Computed values

* bare (001) surface of the monoclinic polymorph of WO<sub>3</sub>, ordered monolayer of the carboxylic acid C13H26O2 (R-COOH → RCOO* + H*, R = dodecyl, H* on a surface anion), 1.84 molecules per nm², 1 per cell: r²SCAN+rVV10 on rev-vdW-DF2 geometries (remark: this kind of calculation missed its lab check; such changes were mostly too negative; protons moved, so the layer isn't quite the equation's product) change in work function on coating (the step in the vacuum level, with no band bending) -1.30 eV
* uncoated Cu<sub>2</sub>O(111) substrate, ordered monolayer of the sulfonic acid C8H18O3S (R-SO3H → RSO3* + H*, R = octyl, H* on a surface anion), 3.23 molecules per nm², 1 per cell: optB88-vdW on rev-vdW-DF2 geometries (remark: this kind of calculation missed its lab check; such changes were mostly too negative; a non-stoichiometric surface may be more stable; includes a rearrangement of the surface) change in work function on coating (the step in the vacuum level, with no band bending) -0.79 eV
* clean Cu(111), ordered monolayer of the phosphonic acid C11H25O3P (R-PO(OH)2 → RPO3H* + ½ H2, R = undecyl), 3.64 molecules per nm², 1 per cell: optB88-vdW on rev-vdW-DF2 geometries (remark: this kind of calculation missed its lab check; such changes were mostly too negative; noisy by about 0.05 eV) change in work function on coating -1.01 eV
* hydroxylated α-Al<sub>2</sub>O<sub>3</sub>(0001) slab with 15.3 bridging OH per nm² of surface, ordered monolayer of the silanetriol C8H20O3Si (O-H* + R-Si(OH)3 → O-Si(OH)2R* + H2O, R = octyl), 5.11 molecules per nm², 1 per cell: r²SCAN+rVV10 on rev-vdW-DF2 geometries (remark: this kind of calculation missed its lab check; such changes were mostly too negative; the silanes aren't cross-linked) change in work function on coating (the step in the vacuum level, with no band bending) 1.05 eV
* bare wurtzite ZnO(10-10), ordered monolayer of the phosphonic acid C18H39O3P (R-PO(OH)2 → RPO3H* + H*, R = octadecyl, H* on a surface anion), 2.39 molecules per nm², 2 per cell: r²SCAN+rVV10 on rev-vdW-DF2 geometries (remark: this kind of calculation missed its lab check; such changes were mostly too negative; protons moved, so the layer isn't quite the equation's product) change in work function on coating (the step in the vacuum level, with no band bending) -0.26 eV
* uncoated TiN(100) substrate, ordered monolayer of the alkyne C10H18 (R-C≡CH → RCC* + ½ H2, R = octyl), 3.2 molecules per nm², 2 per cell: BEEF-vdW on rev-vdW-DF2 geometries (remark: this kind of calculation missed its lab check; such changes were mostly too negative) change in work function on coating 0.90 eV
* bare Mo(110), ordered monolayer of the amine C12H27N (R-NH2 → RNH2*, R = dodecyl), 4.09 molecules per nm², 2 per cell: rev-vdW-DF2 (remark: this kind of calculation missed its lab check; such changes were mostly too negative) change in work function on coating -2.45 eV
* clean Co(0001), ordered monolayer of the phosphonic acid C11H25O4P (R-PO(OH)2 → RPO3H* + ½ H2, R = 11-hydroxyundecyl), 3.81 molecules per nm², 1 per cell: BEEF-vdW on rev-vdW-DF2 geometries (remark: this kind of calculation missed its lab check; such changes were mostly too negative) change in work function on coating -1.53 eV
* Si(111):H (1 H per topmost Si), ordered monolayer of the alkene C13H26 (Si-H* + R-CH=CH2 → Si-CH2CH2R*, R = undecyl), 5.21 molecules per nm², 2 per cell: BEEF-vdW on rev-vdW-DF2 geometries (remark: this kind of calculation missed its lab check; such changes were mostly too negative) change in work function on coating (the step in the vacuum level, with no band bending) -0.83 eV
* clean Ta(110), ordered monolayer of the carboxylic acid C13H26O2 (R-COOH → RCOO* + ½ H2, R = dodecyl), 3.72 molecules per nm², 2 per cell: BEEF-vdW on rev-vdW-DF2 geometries (remark: this kind of calculation missed its lab check; such changes were mostly too negative; a carboxylate has bent over, and binds through its carbon too) change in work function on coating -1.28 eV
* bare (-111) surface of the monoclinic polymorph of ZrO<sub>2</sub>, ordered monolayer of the thiol C11H24S (R-SH → RS* + H*, R = undecyl, H* on a surface anion), 2.25 molecules per nm², 1 per cell: rev-vdW-DF2 (remark: this kind of calculation missed its lab check; such changes were mostly too negative) change in work function on coating (the step in the vacuum level, with no band bending) -0.71 eV
* bare Pt(111), ordered monolayer of the thiol C12H10S (R-SH → RS* + ½ H2, R = biphenyl-4-yl), 5 molecules per nm², 2 per cell: BEEF-vdW on rev-vdW-DF2 geometries (remark: this kind of calculation missed its lab check; such changes were mostly too negative) change in work function on coating -2.43 eV
* clean Ag(111), ordered monolayer of the carboxylic acid C5H10O2 (R-COOH → RCOO* + ½ H2, R = butyl), 4.63 molecules per nm², 1 per cell: optB88-vdW on rev-vdW-DF2 geometries (remark: this kind of calculation missed its lab check; such changes were mostly too negative; noisy by about 0.05 eV) change in work function on coating -0.48 eV
* bare Rh(111), ordered monolayer of the phosphonic acid C12H27O3P (R-PO(OH)2 → RPO3H* + ½ H2, R = dodecyl), 3.22 molecules per nm², 1 per cell: BEEF-vdW on rev-vdW-DF2 geometries (remark: this kind of calculation missed its lab check; such changes were mostly too negative) change in work function on coating -1.22 eV
* 4H-SiC(0001), with one OH on each top Si atom, ordered monolayer of the silanetriol C12H28O3Si (O-H* + R-Si(OH)3 → O-Si(OH)2R* + H2O, R = dodecyl), 4.07 molecules per nm², 1 per cell: BEEF-vdW on rev-vdW-DF2 geometries (remark: this kind of calculation missed its lab check; on the hexagonally stacked one of this polytype's two terraces; such changes were mostly too negative; the silanes aren't cross-linked) change in work function on coating (the step in the vacuum level, with no band bending) 0.38 eV
* clean W(110), ordered monolayer of the amine C18H39N (R-NH2 → RNH2*, R = octadecyl), 4.04 molecules per nm², 2 per cell: optB88-vdW on rev-vdW-DF2 geometries (remark: this kind of calculation missed its lab check; such changes were mostly too negative; noisy by about 0.05 eV) change in work function on coating -2.71 eV
* clean Ru(0001), ordered monolayer of the alkyne C14H26 (R-C≡CH → RCC* + ½ H2, R = dodecyl), 5.29 molecules per nm², 1 per cell: optB88-vdW on rev-vdW-DF2 geometries (remark: this kind of calculation missed its lab check; such changes were mostly too negative; noisy by about 0.05 eV) change in work function on coating -1.48 eV
* β-Si3N4(0001) with 6.0 OH and 6.0 NH per nm², ordered monolayer of the silanetriol C10H7F17O3Si (O-H* + R-Si(OH)3 → O-Si(OH)2R* + H2O, R = 1H,1H,2H,2H-perfluorodecyl), 2 molecules per nm², 1 per cell: r²SCAN+rVV10 on rev-vdW-DF2 geometries (remark: this kind of calculation missed its lab check; such changes were mostly too negative; the silanes aren't cross-linked) change in work function on coating (the step in the vacuum level, with no band bending) -1.11 eV
* clean Au(111), ordered monolayer of the thiol C2H6S (R-SH → RS* + ½ H2, R = ethyl), 4.58 molecules per nm², 1 per cell: r²SCAN+rVV10 on rev-vdW-DF2 geometries (remark: this kind of calculation missed its lab check; without the metal adatoms that real thiolates bind; such changes were mostly too negative; without the herringbone reconstruction) change in work function on coating -1.40 eV
* α-quartz SiO<sub>2</sub>(0001) surface with a geminal silanol density of 9.7 nm⁻², ordered monolayer of the aminosilane C16H34F3NSi (O-H* + R-SiMe2(NMe2) → O-SiMe2R* + HNMe2, R = 12,12,12-trifluorododecyl), 3.25 molecules per nm², 2 per cell: r²SCAN+rVV10 on rev-vdW-DF2 geometries (remark: this kind of calculation missed its lab check; such changes were mostly too negative) change in work function on coating (the step in the vacuum level, with no band bending) 0.29 eV
* bare (001) surface of the monoclinic polymorph of HfO<sub>2</sub>, ordered monolayer of the thiol C12H10S (R-SH → RS* + H*, R = biphenyl-4-yl, H* on a surface anion), 3.79 molecules per nm², 2 per cell: r²SCAN+rVV10 on rev-vdW-DF2 geometries (remark: this kind of calculation missed its lab check; such changes were mostly too negative) change in work function on coating (the step in the vacuum level, with no band bending) -1.26 eV
* bare rutile SnO2(110), ordered monolayer of the phosphonic acid C18H39O3P (R-PO(OH)2 → RPO3H* + H*, R = octadecyl, H* on a surface anion), 4.66 molecules per nm², 2 per cell: r²SCAN+rVV10 on rev-vdW-DF2 geometries (remark: this kind of calculation missed its lab check; sensitive to the slab's thickness; such changes were mostly too negative; not every molecule is bonded to the surface; protons moved, so the layer isn't quite the equation's product) change in work function on coating (the step in the vacuum level, with no band bending) -2.14 eV
* Ge(100)-(2×1), with one H on each dimer atom, ordered monolayer of the alkene C10H20 (Ge-H* + R-CH=CH2 → Ge-CH2CH2R*, R = octyl), 3.13 molecules per nm², 1 per cell: rev-vdW-DF2 (remark: this kind of calculation missed its lab check; such changes were mostly too negative) change in work function on coating (the step in the vacuum level, with no band bending) -0.67 eV
* clean anatase TiO<sub>2</sub>(101) surface, ordered monolayer of the phosphonic acid C11H25O3P (R-PO(OH)2 → RPO3H* + H*, R = undecyl, H* on a surface anion), 2.58 molecules per nm², 1 per cell: BEEF-vdW on rev-vdW-DF2 geometries (remark: this kind of calculation missed its lab check; such changes were mostly too negative) change in work function on coating (the step in the vacuum level, with no band bending) -1.25 eV